First-principles data

hybrid DFT (HSE06) gives O-site F next to Hf-site Sn in monoclinic hafnium oxide [P2₁/c, #14] (charge 0, spin 1/2, on the O site with 3 Hf at a mean 2.08 Å, about C1 symmetry, nucleus: O with 3 Hf at 2.12 to 2.22 Å and 1 Sn at 2.32 Å, 2.32 Å from the atom with the most spin) (remark: this charge is never the stable one) a N_p↑ − N_p↓ in the atom's PAW sphere of 0.043 electrons.

hybrid DFT (HSE06) gives O-site F next to a Si-on-Hf antisite defect in hafnium silicate [I4₁/amd, #141] (charge 0, spin 1/2, about C1 symmetry, nucleus: O with 2 Si at 1.66 to 1.74 Å and 1 Hf at 2.35 Å, 1.74 Å from the atom with the most spin) a N_p↑ − N_p↓ in the atom's PAW sphere of 0.036 electrons.

hybrid DFT (HSE06) gives Al-site Au in wurtzite aluminum nitride [P6₃mc, #186] (charge 0, spin 1, about C1 symmetry, nucleus: N with 3 Al at 1.86 to 1.89 Å and 1 Au at 2.18 Å, 2.18 Å from the atom with the most spin) a N_p↑ − N_p↓ in the atom's PAW sphere of 0.276 electrons.

hybrid DFT (HSE06) predicts that Ga-site Pb in β-gallium oxide (charge 0, spin 1/2, on the Ga site with 6 O at a mean 2.00 Å, about Cs symmetry, nucleus: O with 3 Ga at 1.87 to 2.07 Å and 1 Pb at 2.28 Å, 2.28 Å from the atom with the most spin) (remark: this charge is never the stable one) has a N_p↑ − N_p↓ in the atom's PAW sphere of 0.070 electrons.

hybrid DFT (HSE06) predicts that Zr-site Al next to Zr-site Ge in monoclinic zirconia (charge 0, spin 1/2, about C1 symmetry, nucleus: O with 1 Ge at 1.80 Å and 2 Zr at 2.26 to 2.32 Å, 2.45 Å from the atom with the most spin) (remark: a lower, rearranged state exists) has a N_p↑ − N_p↓ in the atom's PAW sphere of 0.098 electrons.